First-principles data

PBEsol predicts that ruthenium incorporated on the aluminum sublattice at the Σ5 (310) symmetric tilt grain boundary about [001] in CsCl-type RuAl (solute coverage of 1.18 nm⁻²) (remark: not checked against measurements) has a lowest segregation energy relative to the same kind of site in bulk RuAl (negative if bound) of -0.72 eV.